Computed values

We ran r2SCAN-D4//ωB97X-D3(BJ) on the gas-phase dissociation AlH3(thf) → AlH3 + THF (thf: tetrahydrofuran) (remark: not checked against measurements) and found that its BDE at 0 K is 1.09 eV.

When gas-phase SbHF2 fragmenting into SbF2 and atomic hydrogen is calculated with ωB97M-V//ωB97X-D3(BJ) (remark: not checked against measurements), the BDE at 0 K is 2.67 eV.